* bare amorphous InGaZnO4, surface Zn atom (bonded to 3 O; 1.4 Å below the adsorbate-free surface's top heavy atom) beside reacted H2O (split into OH (on Ga and In) and H (on O)), coverage 0.86 per nm²: PBEsol ΔSCF on r2SCAN+rVV10 geometries (remark: its lab check passed, but had no case like this; one small patch, and a learned potential made the glass; its calibration, in a metal, may not carry over; other products may be lower) Zn 2p3/2 XPS binding energy referred to the vacuum level of the surface before adsorption and calibrated to a single measured peak 1028.05 eV
* CH$_3$C(C)CC(CH)CH$_2$* → CH$_2$C(C)CC(CH)CH$_2$* + H* on Ru(10$\bar{1}$5): harmonic transition-state theory on optB88-vdW//rev-vdW-DF2 (remark: the same calculation in rev-vdW-DF2 missed its lab check on barriers) log10 k$_f$(200 °C) in s⁻¹ 9.1, log10 k$_f$(300 °C) in s⁻¹ 9.7, log10 k$_f$(400 °C) in s⁻¹ 10.1, log₁₀(k_−1/s⁻¹), reverse step, per site with θ = 1 for each reacting adsorbate, T = 300 °C 6.0